First-principles data

When Cd2HgS2Se (P3m1) is calculated with PET-OMAD-S (machine-learned potential), the frequency of the lowest Γ-point optical mode (negative values denote imaginary frequencies) is 23.40 1/cm. When Sr2Ga3Al5 (P2) (at 3 GPa) is calculated with PBEsol, the D(E) averaged from about 0.2 eV below to about 0.2 eV above EF is 0.233 states/eV per atom. When Ga7AlSb2As6 (R3) is calculated with PET-OMAD-S (machine-learned potential), the GH is 32.40 GPa, the E_Hill is 81.58 GPa, the elastic tensor component C11 is 100.7 GPa, the elastic tensor component C12 is 32.99 GPa, the elastic tensor component C13 is 35.93 GPa and the elastic tensor component C33 is 95.93 GPa. We ran PBEsol on WC-type niobium mononitride (P-6m2) and found that its unit-cell parameter a is 2.934 Å, its unit cell dimension c is 2.855 Å, its mass density is 8.342 g/cm3, its average nearest-neighbor distance ⟨dNN⟩ is 2.215 Å, its minimum distance from Nb to its nearest neighbors is 2.215 Å and its longest Nb–X distance (X = first-shell neighbor) is 2.215 Å. Experiment gives it a = 2.95 Å (WC type, Nb-rich limit of homogeneity range). Experiment gives NbN (fcc, Fm-3m) a density of 8.47 g/cm³.